r2SCAN meta-GGA gives chalcopyrite ZnSnN2 (I-42d) a total magnetic moment per atom of 0.00 Bohr magnetons per atom. r2SCAN+D4 gives GeSeS (P-1) a formation energy per atom of -0.34 eV/atom. r2SCAN+rVV10 predicts that Ba31Se32 (Amm2) has a calculated direct gap E_g^dir of 1.32 eV. r2SCAN meta-GGA gives Ti2TaC3 (C2/m) a volume of 10.5 A^3/atom. r2SCAN meta-GGA predicts that the (102) surface of BeGa2SiAs4 (I-4) has a surface energy σ of 0.86 J/m2. r2SCAN meta-GGA gives the (310) surface of BeBCN3 (C2221) (remark: may be polar) a surface energy σ of 1.88 J/m2. RPBE gives the (010) Zn12ScZrTi4O7N11 surface (Pc) (slab: large) a C adsorption energy (RPBE) of 3.57 eV. r2SCAN meta-GGA predicts that Ni3Ga2Al (P2_12_12_1) has a formation energy per atom of -0.48 eV/atom. r2SCAN meta-GGA gives Ti7Ta5Pd16 (Pmmm) a B_0 of 185 GPa. HSE06 hybrid DFT gives Sr15Ti16SnO48 (Cm) a total magnetic moment per atom of 0.00 Bohr magnetons per atom. r2SCAN+rVV10 gives InAlO2 (R-3m) a total magnetic moment per atom of 0.00 Bohr magnetons per atom. r2SCAN meta-GGA gives CoRuGa2 (Fm-3m) a B_0 of 187 GPa. DFT (PBEsol) predicts that TiWBe2 (Fm-3m) has a formation energy per atom of 0.10 eV/atom. r2SCAN meta-GGA gives the (07-72) Ti6Ru7Be surface (R-3) an E_vac − E_F of 3.92 eV. DFT (PBEsol) predicts that BaSc5Ru4 (P4/nmm) has a total magnetic moment per atom of 0.00 Bohr magnetons per atom. HSE06 hybrid DFT gives (NH4)6Tl3Mg8RuF27 (R3) (nonmagnetic calculation) a calculated direct gap E_g^dir of 4.24 eV and a crystal density of 4.10 g cm⁻³. HSEsol predicts that Zn23Be8PdTe32 (C2) has a calculated band-gap energy of 0.76 eV. r2SCAN meta-GGA predicts that Pd3SbS5 (P2_12_12_1) has a formation energy per atom of -0.31 eV/atom. r2SCAN meta-GGA predicts that NaBa2Ca2B3N6 (C2/m) has a crystal density of 3.77 g cm⁻³, an E_hull (compound itself excluded from the hull) of 7 meV per atom and an atomization energy per atom of 5.27 eV/atom. r2SCAN meta-GGA predicts that La3Ru (Pnma) has a total magnetic moment per atom of 0.00 Bohr magnetons per atom. r2SCAN meta-GGA predicts that BaSc2RuGe (P4/nmm) has a volume of 24.2 A^3/atom. r2SCAN meta-GGA gives Ta7Ni18Pd3 (Pmmn) a total magnetic moment per atom of 0.00 Bohr magnetons per atom. r2SCAN+rVV10 gives GdAs31Te16Se32 (Cm) a G-modulus of 18 GPa and a modulus of elasticity of 43 GPa. r2SCAN+rVV10 predicts that CsAg2VSeS3 (C2) has a volume of 27.2 A^3/atom.